Computed values

Zr3GeO8 (space group I-42m), Y substituting for Zr (8-fold site), 1 in 6; DFT (PBEsol) (remark: doubtful); net spin magnetic moment per cell 0.966 Bohr magnetons
Zr2Sn2S7Se (space group Cm), neutral Sn interstitial, 24-atom cell; DFT (LDA); calculated HOMO-LUMO gap 0.000 eV